First-principles data

formula & symmetry & case & functional & remark & result \\
\hline
hexagonal Cu$_{3}$Si$_{2}$Sr & P6$_{3}$/mmc, no. 194 & As at the Si position (As$_{Si}$), on 1 of 12 sublattice sites & r2SCAN & - & lattice constant a 4.033 Å; lattice constant c 14.44 Å; mean distance from the doped site to its 7 nearest neighbours 2.686 Å; change in volume per atom 0.585 % \\
trigonal AlAu$_{2}$Mg$_{3}$Y$_{3}$ & P31m, no. 157 & Pb at the Mg position (Pb$_{Mg}$), on 1 of 9 sublattice sites & r2SCAN & doubtful: the k-mesh, or the interpolation on it, may be too coarse & lattice constant a 7.860 Å; lattice constant c 3.872 Å \\
Sr4BiTe3 & Pm-3m & I substituting for Te, 1 in 12 & r2SCAN & - & lattice constant a 6.748 Å; mean distance from the doped site to its 6 nearest neighbours 3.484 Å; change in volume per atom 0.510 % \\
rhombohedral Cd$_{2}$S$_{3}$Se$_{2}$Zn$_{3}$ & R3m, no. 160 & Al at the Cd position (Al$_{Cd}$) (next to 4 S), 25% Al doping & r2SCAN & - & lattice constant a 4.010 Å; lattice constant c 48.94 Å; mean distance from the doped site to its 4 nearest neighbours 2.363 Å; change in volume per atom -1.542 % \\
orthorhombic CGeY$_{3}$ & Cmcm, no. 63 & - & r2SCAN & - & lattice constant a 3.757 Å; lattice constant b 12.44 Å; lattice constant c 9.523 Å; density 5.242 g/cm³; mean distance to the nearest neighbour 2.605 Å; shortest distance between two atoms 2.494 Å \\
tetragonal perovskite lead(II) titanate & - & Cu at the Ti position (Cu$_{Ti}$), on 1 of 8 sublattice sites & r2SCAN & - & lattice constant a 3.822 Å; lattice constant c 4.514 Å; mean distance from the doped site to its 5 nearest neighbours 1.955 Å; change in volume per atom -0.427 % \\
rock-salt chromium(III) nitride & Fm$\bar{3}$m, no. 225 & Al at the Cr position (Al$_{Cr}$), 25% Al doping & PBEsol & not the ground state & lattice constant a 4.090 Å; mean distance from the doped site to its 6 nearest neighbours 2.045 Å; change in volume per atom 2.972 % \\
trigonal Cl$_{6}$CrCsV & P312, no. 149 & - & r2SCAN & - & lattice constant a 6.281 Å; lattice constant c 7.922 Å; density 2.752 g/cm³; mean distance to the nearest neighbour 2.507 Å; shortest distance between two atoms 2.376 Å \\
Al2S3 & C2/m & - & r2SCAN & - & lattice constant a 15.36 Å; lattice constant b 3.607 Å; lattice constant c 6.985 Å \\
tetragonal BaCa$_{3}$Sr$_{2}$ & P4/mmm, no. 123 & - & r2SCAN & - & lattice constant a 4.756 Å; lattice constant c 13.56 Å; density 2.343 g/cm³; mean distance to the nearest neighbour 4.029 Å; shortest distance between two atoms 4.005 Å \\
cubic Al$_{16}$Pt$_{7}$Ti$_{6}$ & Fm$\bar{3}$m, no. 225 & Zr at the Ti position (Zr$_{Ti}$), on 1 of 6 sublattice sites & r2SCAN & - & lattice constant a 12.19 Å; mean distance from the doped site to its 16 nearest neighbours 3.065 Å; change in volume per atom 0.892 % \\
BaReF6 & R-3m & Mn substituting for Re, 1 in 8 & PBEsol & - & lattice constant a 7.450 Å; lattice constant c 7.289 Å; mean distance from the doped site to its 6 nearest neighbours 1.815 Å; change in volume per atom -0.902 % \\
orthorhombic CsPS$_{3}$ & Immm, no. 71 & Sb at the S position (Sb$_{S}$) (5-fold site), on 1 of 18 sublattice sites & HSE06 & - & lattice constant a 7.348 Å; lattice constant b 9.583 Å; lattice constant c 9.688 Å; mean distance from the doped site to its nearest neighbour 2.433 Å; change in volume per atom 2.477 % \\
monoclinic Cd$_{4}$S$_{7}$TeZn$_{4}$ & Pm, no. 6 & - & r2SCAN & - & lattice constant a 9.664 Å; lattice constant b 4.011 Å; lattice constant c 9.664 Å \\
orthorhombic Ca$_{3}$O$_{7}$Sn$_{2}$ & Cmc2$_{1}$, no. 36 & N at the O position (N$_{O}$) (next to 2 Ca and 2 Sn), on 1 of 14 sublattice sites & HSE06 & - & lattice constant a 19.73 Å; lattice constant b 5.587 Å; lattice constant c 5.751 Å; mean distance from the doped site to its 4 nearest neighbours 2.311 Å; change in volume per atom 1.105 % \\
Ir2B3 & P63/mmc & - & r2SCAN & - & lattice constant a 3.112 Å; lattice constant c 12.11 Å; density 13.63 g/cm³; mean distance to the nearest neighbour 2.125 Å; shortest distance between two atoms 2.033 Å \\